Simulation summary

| Formula | Symmetry | Functional | Heat of formation [eV/atom] |
|---|---|---|---|
| La2PtSe | R-3m | PET-OMat-S (machine-learned potential) | -1.53 |